Calculated properties

When Sc2V2O7 (Fd-3m) is calculated with r²SCAN, the D_calc is 4.44 g cm⁻³, the decomposition energy (negative if stable) is 73 meV atom⁻¹ and the cohesive energy is 6.52 eV/atom.
We ran r2SCAN+rVV10 on FrPaO3 (Pm-3m) and found that its D_calc is 9.50 g cm⁻³.
We ran r²SCAN on Na2TiTeO6 (R3) and found that its D_calc is 4.26 g cm⁻³, its decomposition energy (negative if stable) is -41 meV atom⁻¹ and its cohesive energy is 4.74 eV/atom.
We ran r²SCAN on HfZrRu4Si2 (P4/mmm) and found that its D_calc is 10.37 g cm⁻³, its decomposition energy (negative if stable) is 2 meV atom⁻¹ and its cohesive energy is 6.64 eV/atom.
When IrSbP (P2_1/c) is calculated with r2SCAN+rVV10, the D_calc is 10.31 g cm⁻³, the decomposition energy (negative if stable) is -12 meV atom⁻¹ and the cohesive energy is 5.26 eV/atom.
When T1-pentamolybdenum trisilicide is calculated with r²SCAN, the D_calc is 8.23 g cm⁻³, the decomposition energy (negative if stable) is -28 meV atom⁻¹, the cohesive energy is 5.66 eV/atom and the density of states at the Fermi level is 0.50 per eV per atom. When it is measured, the density is 8.24 g/cm³ (tetragonal).
We ran r2SCAN+rVV10 on Pt2AgCd (R-3m) and found that its D_calc is 15.58 g cm⁻³, its decomposition energy (negative if stable) is 93 meV atom⁻¹, its cohesive energy is 4.34 eV/atom and its density of states at the Fermi level is 0.47 per eV per atom.
We ran r²SCAN on In3AlO6 (Ia-3) and found that its D_calc is 6.51 g cm⁻³, its decomposition energy (negative if stable) is 69 meV atom⁻¹ and its cohesive energy is 4.93 eV/atom.
We ran r²SCAN on Zr5Ge4 (P6_3/mcm) and found that its D_calc is 7.22 g cm⁻³, its decomposition energy (negative if stable) is 36 meV atom⁻¹, its cohesive energy is 5.77 eV/atom and its density of states at the Fermi level is 0.42 per eV per atom.
We ran r²SCAN on Sr2VSbO6 (Cmc2_1) and found that its D_calc is 4.41 g cm⁻³, its decomposition energy (negative if stable) is 38 meV atom⁻¹ and its cohesive energy is 5.48 eV/atom.
We ran r²SCAN on Ag7Ga8RuTe4S12 (P1) and found that its D_calc is 5.14 g cm⁻³, its decomposition energy (negative if stable) is 100 meV atom⁻¹ and its cohesive energy is 3.40 eV/atom.
When SiOS3 (P1) is calculated with r2SCAN+rVV10, the D_calc is 1.95 g cm⁻³, the decomposition energy (negative if stable) is 68 meV atom⁻¹ and the cohesive energy is 4.45 eV/atom.
We ran r²SCAN on NaAgAu2Hf2O6 (C2/m) and found that its D_calc is 9.25 g cm⁻³, its decomposition energy (negative if stable) is 54 meV atom⁻¹ and its cohesive energy is 5.54 eV/atom.
When SmTiGe (P4/nmm) is calculated with r²SCAN, the D_calc is 6.82 g cm⁻³, the decomposition energy (negative if stable) is 9 meV atom⁻¹ and the density of states at the Fermi level is 0.41 per eV per atom.
When HfZrSe4 (P-3m1) is calculated with r2SCAN+rVV10, the D_calc is 6.38 g cm⁻³, the decomposition energy (negative if stable) is 1 meV atom⁻¹ and the cohesive energy is 5.47 eV/atom.
We ran r2SCAN+rVV10 on Zr5Ag2Sb (I4/mcm) and found that its D_calc is 7.63 g cm⁻³, its decomposition energy (negative if stable) is 127 meV atom⁻¹, its cohesive energy is 5.11 eV/atom and its density of states at the Fermi level is 0.75 per eV per atom.
We ran r²SCAN on Sc2TaN2 (P4/nmm) and found that its D_calc is 7.59 g cm⁻³, its decomposition energy (negative if stable) is 105 meV atom⁻¹, its cohesive energy is 6.76 eV/atom and its density of states at the Fermi level is 0.46 per eV per atom.
We ran r2SCAN+rVV10 on MgGaS2Cl (P321) and found that its D_calc is 2.95 g cm⁻³, its decomposition energy (negative if stable) is 18 meV atom⁻¹ and its cohesive energy is 3.88 eV/atom.
When NiCu2In5Sn (P3m1) is calculated with r²SCAN, the D_calc is 7.93 g cm⁻³, the decomposition energy (negative if stable) is 12 meV atom⁻¹, the cohesive energy is 3.17 eV/atom and the density of states at the Fermi level is 0.36 per eV per atom.
We ran r2SCAN+rVV10 on Na2Pb2TeSe2 (R3m) and found that its D_calc is 6.05 g cm⁻³, its decomposition energy (negative if stable) is 55 meV atom⁻¹ and its cohesive energy is 3.15 eV/atom.
We ran r2SCAN+rVV10 on TlInTeO6 (P-42_1m) and found that its D_calc is 7.85 g cm⁻³, its decomposition energy (negative if stable) is 43 meV atom⁻¹ and its cohesive energy is 4.03 eV/atom.
When titanium tritelluride (P2_1/m) is calculated with r2SCAN+D4, the D_calc is 6.50 g cm⁻³ and the density of states at the Fermi level is 0.335 per eV per atom.
We ran r²SCAN on La3Nd2Ge3 (P6_3/mcm) and found that its D_calc is 6.43 g cm⁻³, its decomposition energy (negative if stable) is 37 meV atom⁻¹ and its density of states at the Fermi level is 0.67 per eV per atom.
When FeCoSi4 (P4/mmm) is calculated with r²SCAN, the D_calc is 4.95 g cm⁻³, the decomposition energy (negative if stable) is 106 meV atom⁻¹, the cohesive energy is 4.91 eV/atom and the density of states at the Fermi level is 0.52 per eV per atom.